First-principles data

Task: estimate the DFT-HSE06 result for Hg on Al's site in wurtzite AlN (P63mc) (net spin 2 μB at charge +1 and 1 μB at charge 0).
Answer: trap level E_t − E_v (+1/0) 0.58 eV and trap depth E_c − E_t (+1/0) 5.02 eV